Q: What does RPBE give for diffusive transport of arsenic along the Rh(111)/TiN(111) coincidence interface (TiN terminated by Ti) (matched at 16:13 surface cells, rotated by 13.9°, TiN strained by -0.4% and -0.4%) (remark: the same calculation in r2SCAN missed its lab check; an idealized interface)?
A: The energy of substitutional As relative to the lowest-energy As configuration there is 0.00 eV and the energy of the As_Rh–V_Rh pair relative to the most stable As state there is 1.08 eV.